(001) silicon with HfO2 over a nitrogen-containing SiO2 interlayer, O atom (bonded to 2 Si at 1.62 to 1.63 Å with an angle of 133°; 1.6 Å into the amorphous SiO2 from the SiO2/HfO2 interface nearest the channel's upper face) in a stack by HSE (remark: one small model of the interface) => IAO partial charge on O in the ground state -0.91 e
structural model 2 of SiO2 on (001)-oriented Si, O atom (bonded to 2 Si at 1.61 to 1.62 Å with an angle of 133°; 2.2 Å from the defect's centre; 5.2 Å into the amorphous SiO2 from the interface) at an O vacancy (charge 0; 3.9 Å into the amorphous SiO2 from the interface) in a stack by HSE (remark: one small model of the interface) => IAO partial charge on O in the ground state -0.93 e
m-HfO2(001) on a-SiO2, O atom (bonded to 3 Hf at 2.03 to 2.24 Å; 2.2 Å from the defect's centre; 2.9 Å into the monoclinic HfO2 from the interface) at an O vacancy (charge +2; 1.8 Å into the monoclinic HfO2 from the interface) in a stack by HSE (remark: one small model of the interface; atoms move off their sites) => IAO partial charge on O in the ground state -0.81 e
Hf0.5Zr0.5O2 on SiO2 (both amorphous), O atom (bonded to 3 Hf at 2.00 to 2.19 Å; 4.4 Å into the amorphous Hf0.5Zr0.5O2 from the interface) in a stack by HSE (remark: one small model of the interface) => IAO partial charge on O in the ground state -0.73 e